DFT results

At the RPBE on r2SCAN geometries level, vacancy-assisted Cr migration in HfB₂ in No. 191 (on the Hf sublattice, in a pair with one Hf vacancy) shows a transition-state chromium magnetic moment of 1.42 Bohr magnetons.